Compound	Symmetry	System	Method	Relaxed interlayer distance between layers 1 and 2 from the top [Å]	Relaxed interlayer distance between layers 2 and 3 from the top [Å]	Relaxed interlayer distance between layers 3 and 4 from the top [Å]
TaN	Fm-3m	free-standing 1.14 nm thick (111) film, 9 atomic layers, both faces Ta-terminated	DFT-r2SCAN	1.172	1.222	1.281